Calculated properties

a-InGaZnO4 (cooling rate 270 K/ps), O atom (neighbours Ga at 1.82 Å (which has 3 O), Ga at 1.95 Å (5 O), In at 2.12 Å (5 O); 2.63 Å from the defect) at an O vacancy holding two H (charge 0; as two H on metals; the missing O was bonded to 2 Ga and 1 Zn; nearest metals Zn at 1.8 Å, Ga at 2.0 Å, Ga at 2.2 Å, In at 3.6 Å and Zn at 3.7 Å) / r²SCAN ΔSCF (remark: not checked against measurements; a learned potential made the glass; includes a lasting rearrangement of the glass) / core-level O 1s binding-energy shift (relative to its element's mean in the defect-free film): 0.06 eV
alpha-quartz SiO2, Hf substitutional on Si next to a vacant O site (Hf_Si–Va_O), charge 0, atom: O with 1 Si at 1.61 Å and 1 Hf at 1.90 Å, 1.9 Å from the defect / r²SCAN ΔSCF (remark: such values missed their lab check) / core-level O 1s binding-energy shift (relative to the perfect crystal): -0.76 eV / initial-state part of the O 1s shift (relative to the perfect crystal): -0.11 eV / final-state (screening) part of the O 1s shift (relative to the perfect crystal): -0.65 eV
amorphous In-Ga-Zn oxide (In:Ga:Zn = 2:1:1), O atom (neighbours Zn at 1.87 Å (which has 4 O), In at 2.16 Å (6 O), In at 2.25 Å (5 O), In at 2.26 Å (5 O); 2.75 Å from the defect) at an O vacancy (charge +2; the missing O was bonded to 3 In and 1 Zn; nearest metals In at 2.2 Å, In at 2.2 Å, In at 2.4 Å, Zn at 2.9 Å and In at 3.6 Å) / HSE06 ΔSCF on r²SCAN geometries (remark: not checked against measurements; a learned potential made the glass; includes a lasting rearrangement of the glass; without the cell's charged background, about 0.2 eV higher per unit of positive charge) / core-level O 1s binding-energy shift (relative to its element's mean in the defect-free film): 0.63 eV